Calculated properties

r²SCAN run on Ti8FeGa2 (space group Immm) finished: total magnetic moment per atom = 0.0 μ_B/atom
r²SCAN run on ScTaPt6 (space group P4/mmm) finished: Vzz(Sc) = 0.54 ×10²¹ V/m², η of the EFG at Sc = 0.00, Sc NQCC (absolute value) = 2.86 MHz, highest-frequency Sc NQR line = 0.613 MHz, Vzz(Ta) = -1.85 ×10²¹ V/m², η of the EFG at Ta = 0.00
r²SCAN run on La2RuRh3As4 (space group P-4m2) finished: absorptive part of the interband relative permittivity at 3 eV = 11, absorptive part of the interband relative permittivity at 5 eV = 9.7
r2SCAN+rVV10 run on Ca3PbBr8 (space group P63mc) finished: Vzz(Ca) = -0.55 ×10²¹ V/m², η of the EFG at Ca = 0.72, Ca NQCC (absolute value) = 0.545 MHz, highest-frequency Ca NQR line = 0.110 MHz, Vzz(Pb) = -0.66 ×10²¹ V/m², η of the EFG at Pb = 0.00
r2SCAN+rVV10 run on K2Cu2SeS (space group Amm2) finished: m*h,a = 0.22 m₀, effective hole mass along the crystallographic c axis = 8.5 m₀, hole mass along the b-axis = 17 m₀
r²SCAN run on Y3IrSi3 (space group C2/m) finished: calculated energy band gap = 0.0 eV
r²SCAN run on Nb5Al2C3 (space group R-3m) (remark: metallic, and in good metals electrons carry most of the heat) finished: electron thermal conductivity ke at 300 K (WF law) = 25 W/(m K), Pugh ratio (K/G) = 1.49, longitudinal sound velocity = 7.57 km s⁻¹, S-wave velocity VS = 4.51 km s⁻¹, Debye-averaged speed of sound = 4.99 km s⁻¹, θ_Debye = 618 K, glass limit of κ_lat = 1.6 W/(m K)
r²SCAN run on SrCu2Zn2 (space group C2/c) finished: absorptive part of the interband relative permittivity at 0.5 eV = 105, absorptive part of the interband relative permittivity at 0.75 eV = 62, absorptive part of the interband relative permittivity at 1 eV = 42, absorptive part of the interband relative permittivity at 1.25 eV = 26, absorptive part of the interband relative permittivity at 1.5 eV = 20, absorptive part of the interband relative permittivity at 2 eV = 11
r²SCAN run on Ba2Pd(AsO4)2 (space group C2/m) finished: Vzz(Ba) = -6.33 ×10²¹ V/m², η of the EFG at Ba = 0.44, Ba NQCC (absolute value) = 36.1 MHz, highest-frequency Ba NQR line = 18.6 MHz, Vzz(As) = 5.36 ×10²¹ V/m², η of the EFG at As = 0.90
r²SCAN run on Mn2GaV2Se8 (space group Imm2) finished: Vzz(Mn) = 1.33 ×10²¹ V/m², η of the EFG at Mn = 0.32, Mn NQCC (absolute value) = 10.6 MHz, highest-frequency Mn NQR line = 3.12 MHz, Vzz(Ga) = 1.83 ×10²¹ V/m², η of the EFG at Ga = 0.93
r2SCAN+U run on perovskite manganese metastannate (space group Pnma) finished: total magnetic moment per atom = 0.0 μ_B/atom
r2SCAN+U run on BiNiO(AsO4) (space group P-1) finished: formation energy = -1.5 eV/atom
r²SCAN run on RhPdGaAl (space group P4mm) finished: formation energy = -0.8 eV/atom
r2SCAN+rVV10 run on Rb2Ga2Te3 (space group C2/m) finished: occupied Te 5s band center relative to the valence band maximum = -10.61 eV, number of 5p electrons per tellurium atom in filled states = 4.6, occupied Te 5p band center relative to the valence band maximum = -1.84 eV
r²SCAN run on Tl2CrPaS4 (space group P2/m) finished: abs(m_spin) on Cr (SOC) = 3.47 μB, abs(m_spin) on Pa (SOC) = 0.62 μB, total spin magnetization with SOC = 4.85 μB per formula unit
r²SCAN run on Sc2CoCu2 (space group I4/mmm) finished: total magnetic moment per atom = 0.1 μ_B/atom
r2SCAN+U run on Ra2GdMoO6 (space group I4/mmm) finished: conduction-band effective mass = 0.81 m₀
r²SCAN run on KHoBeF6 (space group P21/m) finished: conduction-band effective mass = 0.66 m₀
r²SCAN run on BaCuInSn2 (space group Imm2) finished: dNN(Cu–Sn) = 2.63 Å, dNN(Cu–In) = 2.71 Å, dNN(Ba–Sn) = 3.58 Å
r2SCAN+U run on GdVO3 (space group P-1) finished: C11 = 261 GPa, C12 = 153 GPa, C13 = 106 GPa, C22 = 246 GPa, C23 = 107 GPa, C33 = 224 GPa
r2SCAN shifted to the HSE06 gap run on K3Tl3OsO8 (space group C2/m) finished: n (E ∥ c, λ = 589 nm) = 1.22, refractive index for 589 nm light polarised parallel to the b-axis = 1.67, n(589 nm) for E ⊥ bc = 2.12
HSE run on Rb6Zn2O5 (space group C2/m) finished: calculated energy band gap = 2.8 eV
r2SCAN+rVV10 run on In2Zr3Te6 (space group C2/m) finished: reflectance trough wavelength = 480 nm, dip reflectance = 34 %
r2SCAN+rVV10 run on C8H6Cl2Cu2N4 (space group P21/c) finished: C44 = 14.7 GPa, C55 = 10.7 GPa, C66 = 24.1 GPa, C15 = -5.2 GPa, C25 = -1.2 GPa, C35 = -7.0 GPa